Computed values

formula, space group, method, net magnetic moment [μB/atom]
FeRhIr4, Cmmm, r²SCAN, 0.00
MgAlSbTe, No. 31, r2SCAN+rVV10, 0.00
Ca4SiO6, No. 167, r²SCAN, 0.00
LiAlBr4, No. 82, r²SCAN, 0.00